DFT-r2SCAN gives Ga5InPt3(101) surface (space group Imm2) a surface energy of 0.91 J/m2. DFT-r2SCAN gives monazite-type bismuth(III) phosphate(100) surface a surface energy of 0.49 J/m2. DFT-r2SCAN predicts that As7Ho2Ni12(20-21) surface (space group P-6) (spin polarisation off) has a surface energy of 1.30 J/m2. DFT-r2SCAN gives O12Pa3TlY2(01-11) surface (space group P-3m1) a surface energy of 1.07 J/m2. DFT-r2SCAN predicts that the (150) surface of MnAuB (space group Cmcm) has a surface energy of 1.31 J/m2. DFT-r2SCAN gives Be4Si2Ti3W3(100) surface (space group Amm2) a surface energy of 2.82 J/m2. DFT-r2SCAN predicts that the (10-12) surface of Dy4Cu6S9 (space group P-3m1) has a surface energy of 0.46 J/m2. r2SCAN+rVV10 gives CdO2Rb2(011) surface (space group Pbcn) a surface energy of 0.58 J/m2.